Crystal; System; Method; Remark; Energy relative to the bulk rutile (P42/mnm) phase and free H2O at 0 K [meV per cation]
freestanding (110)-oriented rutile TiO₂ (P42/mnm) film 4 cation layers thick; 4 adsorbed H₂O per face in a 2×1 cell (38 Å²); PBEsol on r2SCAN+rVV10 geometries; "not checked against measurements; these methods wrongly put other TiO2 phases below rutile"; -250.0